trigonal AlGa₃Sb₄ in P3m1 was studied in PBE+D3, where its mean atomic volume equals 29.9 Å³/atom.